Computed values

With r2SCAN+rVV10, we obtain for amorphous Ge31Te37Se32 (remark: a learned potential made the glass; this method failed its lab check; its conductivities tend to be low) an Allen–Feldman κ at 100 K of 0.122 W m-1 K-1, an Allen–Feldman κ at 150 K of 0.128 W m-1 K-1, an Allen–Feldman κ at 200 K of 0.130 W m-1 K-1, an Allen–Feldman κ at 250 K of 0.131 W m-1 K-1, an Allen–Feldman κ at 400 K of 0.133 W m-1 K-1 and an Allen–Feldman κ at 500 K of 0.133 W m-1 K-1.
Calculations on amorphous SnO2-SiO2-Ga2O3 (30 mol% SiO2 and 11.1 mol% Ga2O3, balance SnO2) with r2SCAN+rVV10 (remark: a learned potential made the glass; this method failed its lab check; its conductivities tend to be low) yield an Allen–Feldman κ at 100 K of 0.377 W m-1 K-1, an Allen–Feldman κ at 150 K of 0.499 W m-1 K-1, an Allen–Feldman κ at 200 K of 0.581 W m-1 K-1, an Allen–Feldman κ at 250 K of 0.638 W m-1 K-1, an Allen–Feldman κ at 400 K of 0.730 W m-1 K-1 and an Allen–Feldman κ at 500 K of 0.759 W m-1 K-1.
Calculations on amorphous SiO2-Al2O3-TiO2 (22 mol% Al2O3 and 17.1 mol% TiO2, balance SiO2) with r2SCAN+rVV10 (remark: a learned potential made the glass; this method failed its lab check; its conductivities tend to be low) yield an Allen–Feldman κ at 100 K of 0.470 W m-1 K-1, an Allen–Feldman κ at 150 K of 0.673 W m-1 K-1, an Allen–Feldman κ at 200 K of 0.818 W m-1 K-1, an Allen–Feldman κ at 250 K of 0.923 W m-1 K-1, an Allen–Feldman κ at 400 K of 1.11 W m-1 K-1 and an Allen–Feldman κ at 500 K of 1.17 W m-1 K-1.
Calculations on amorphous Te66S20Ge9Ag5 with r2SCAN+rVV10 (remark: a learned potential made the glass; this method failed its lab check; its conductivities tend to be low) yield an Allen–Feldman κ at 600 K of 0.145 W m-1 K-1.
With r2SCAN+rVV10, we obtain for amorphous Bi2O3/Al2O3-doped TeO2 (7.3 mol% Bi2O3 and 4.5 mol% Al2O3) (remark: a learned potential made the glass; this method failed its lab check; its conductivities tend to be low) an Allen–Feldman κ at 100 K of 0.292 W m-1 K-1, an Allen–Feldman κ at 150 K of 0.373 W m-1 K-1, an Allen–Feldman κ at 200 K of 0.430 W m-1 K-1, an Allen–Feldman κ at 250 K of 0.472 W m-1 K-1, an Allen–Feldman κ at 400 K of 0.539 W m-1 K-1 and an Allen–Feldman κ at 500 K of 0.561 W m-1 K-1.
Calculations on amorphous (SiO2)0.668(Li2O)0.332 with r2SCAN+rVV10 (remark: a learned potential made the glass; this method failed its lab check; its conductivities tend to be low) yield an Allen–Feldman κ at 100 K of 0.491 W m-1 K-1, an Allen–Feldman κ at 150 K of 0.710 W m-1 K-1, an Allen–Feldman κ at 200 K of 0.866 W m-1 K-1, an Allen–Feldman κ at 250 K of 0.978 W m-1 K-1, an Allen–Feldman κ at 400 K of 1.17 W m-1 K-1 and an Allen–Feldman κ at 500 K of 1.23 W m-1 K-1.
Calculations on amorphous Te59Sb41 with r2SCAN+rVV10 (remark: a learned potential made the glass; this method failed its lab check; its conductivities tend to be low) yield an Allen–Feldman κ at 100 K of 0.150 W m-1 K-1, an Allen–Feldman κ at 150 K of 0.157 W m-1 K-1, an Allen–Feldman κ at 200 K of 0.159 W m-1 K-1, an Allen–Feldman κ at 250 K of 0.160 W m-1 K-1, an Allen–Feldman κ at 400 K of 0.161 W m-1 K-1 and an Allen–Feldman κ at 500 K of 0.162 W m-1 K-1.
Calculations on amorphous Al50Si24Zr14Hf12 oxynitride with 9% N with r2SCAN+rVV10 (remark: a learned potential made the glass; this method failed its lab check; its conductivities tend to be low) yield an Allen–Feldman κ at 600 K of 1.14 W m-1 K-1.
With r2SCAN+rVV10, we obtain for amorphous Se37As31Ge24Te8 (remark: a learned potential made the glass; this method failed its lab check; its conductivities tend to be low) an Allen–Feldman κ at 600 K of 0.151 W m-1 K-1.
With r2SCAN+rVV10, we obtain for amorphous Si0.54Al0.46O0.87N0.6 (remark: a learned potential made the glass; this method failed its lab check; its conductivities tend to be low) an Allen–Feldman κ at 100 K of 0.493 W m-1 K-1, an Allen–Feldman κ at 150 K of 0.774 W m-1 K-1, an Allen–Feldman κ at 200 K of 0.985 W m-1 K-1, an Allen–Feldman κ at 250 K of 1.14 W m-1 K-1, an Allen–Feldman κ at 400 K of 1.41 W m-1 K-1 and an Allen–Feldman κ at 500 K of 1.51 W m-1 K-1.
Calculations on amorphous Si59P27Al14 oxide with r2SCAN+rVV10 (remark: a learned potential made the glass; this method failed its lab check; its conductivities tend to be low) yield an Allen–Feldman κ at 600 K of 1.03 W m-1 K-1.
Calculations on amorphous Al2O3-SiO2-TiO2 (33.8 mol% SiO2 and 12.3 mol% TiO2, balance Al2O3) with r2SCAN+rVV10 (remark: a learned potential made the glass; this method failed its lab check; its conductivities tend to be low) yield an Allen–Feldman κ at 600 K of 1.57 W m-1 K-1.